* SnGa2Ti5 (Fmmm, no. 69), In atom occupying a Sn lattice site, on 1 of 4 sublattice sites: LDA (remark: doubtful: it includes the strain energy of another functional's geometry) energy of substitution 0.82 eV
* TiCr2NiO6 (R3, no. 146), Nb atom occupying a Ti lattice site, on 1 of 4 sublattice sites: r2SCAN (remark: doubtful) energy of substitution 2.38 eV
* La2ZnO4 (P-1), S substituting for O (site 4 of 4), 1 in 16: SevenNet-l3i5+D3(BJ) (machine-learned potential) energy of substitution 1.77 eV
* GaZnNi2Sc4 (R-3m, no. 166), Pt atom occupying a Ni lattice site, on 1 of 8 sublattice sites: r2SCAN energy of substitution -1.86 eV
* Cu2Au3Zr3 (P-62m, no. 189), Hf atom occupying a Zr lattice site, on 1 of 9 sublattice sites: PET-OMAD-S (machine-learned potential) energy of substitution 0.06 eV
* ZnCaBa (P4/nmm, no. 129), Ag atom occupying a Zn lattice site, on 1 of 8 sublattice sites: PET-OMat-S (machine-learned potential) energy of substitution -0.09 eV
* Cu2Ni5La5 (C2/m, no. 12), Ca atom occupying a La lattice site (11-fold site), on 1 of 15 sublattice sites: PET-MAD-S 1.6 (machine-learned potential) energy of substitution 0.46 eV
* beta-B3Si, Pd atom occupying a B lattice site (site 2 of 4), on 1 of 24 sublattice sites: GAM (remark: doubtful: it includes the strain energy of another functional's geometry) energy of substitution 4.47 eV
* Ba2Pd5B4 (C2/m), C substituting for B (9-fold site), 1 in 12: PET-OMat-S (machine-learned potential) energy of substitution 0.70 eV
* HgZn7SeTe7 (Pm), Bi substituting for Te (site 3 of 7), 1 in 14: r2SCAN energy of substitution 1.64 eV
* GaPd2RhSc4 (R-3m, no. 166), Ag atom occupying a Pd lattice site, on 1 of 8 sublattice sites: MACE-MPA-0 (machine-learned potential) energy of substitution 1.25 eV
* α-iron disilicide, Ta atom occupying a Fe lattice site, on 1 of 8 sublattice sites: HSE06 energy of substitution 1.67 eV